| Formula | Space group | System | Method | Remark | Strain perpendicular to the (001) plane [%] |
|---|---|---|---|---|---|
| AgO4I | I-42m | biaxially strained by -2% in the (001) plane | PBE+D3(BJ) | - | 2.603 |
| Br2Cl3F3 | Cm | +2.25% biaxial strain in the (001) plane | PBE+D3(BJ) | - | -1.482 |
| BaPbHf2O6 | P4/mmm | biaxially strained by -2% in the (001) plane | LDA | - | 1.063 |
| V6PtPd | P4/mmm | -0.5% biaxial strain in the (001) plane | PBE | - | 0.745 |
| Mg4CuSe5 | I4/mmm | biaxially strained by +1.5% in the (001) plane | PBEsol | - | -0.909 |
| La2RuAlO6 | I4/m | biaxially strained by -0.75% in the (001) plane | PBEsol | - | 0.594 |
| rutile titanium(IV) oxide | - | biaxially strained by +1% in the (001) plane | r²SCAN | - | -0.609 |
| Ba2ZrTiO6 | P4/mmm | biaxially strained by -2% in the (001) plane | PBE | - | 1.353 |
| LiLaW2O8 | I-4 | -2% biaxial strain in the (001) plane | PBEsol | - | 1.524 |
| GeSc2Se2Te2 | I-4m2 | biaxially strained by +0.75% in the (001) plane | PBEsol | - | -0.139 |
| FeZnTe2 | P-4m2 | biaxially strained by +2.4% in the (001) plane | rev-vdW-DF2 | - | -2.124 |
| V3Fe3Co2 | P-4m2 | biaxially strained by +0.5% in the (001) plane | PBEsol | - | -0.510 |
| Ge2SiC | P-4m2 | biaxially strained by +2% in the (001) plane | PBEsol | - | -1.421 |
| Ba2SnTiO6 | P4/mmm | biaxially strained by -2% in the (001) plane | PBE | - | 1.450 |
| Pt2ZnAg | P4/mmm | -1% biaxial strain in the (001) plane | PBEsol | - | 1.406 |
| zircon-type gadolinium orthovanadate | - | biaxially strained by +2% in the (001) plane | PBE | - | -1.005 |
| stannite copper cadmium tin selenide | - | biaxially strained by +1% in the (001) plane | PBEsol | doubtful | -1.296 |
| Zr2Ti3N5 | I4/mmm | biaxially strained by +1.5% in the (001) plane | PBEsol | - | -0.675 |
| Mg2CdZnS4 | I-42m | biaxially strained by +2.4% in the (001) plane | PBE | - | -3.409 |
| VTaO4 | I4_1md | biaxially strained by -2% in the (001) plane | PBEsol | - | 1.808 |
| AgCuAl6 | P4/mmm | +0.8% biaxial strain in the (001) plane | LDA | - | -0.594 |
| SrCaCu2O4 | I4/mmm | biaxially strained by -0.5% in the (001) plane | PBE | doubtful | 0.217 |
| SnSiC2 | P-4m2 | biaxially strained by +1.6% in the (001) plane | PBE | - | -1.293 |
| TiHfCN | P4/mmm | biaxially strained by +2% in the (001) plane | PBE | - | -0.755 |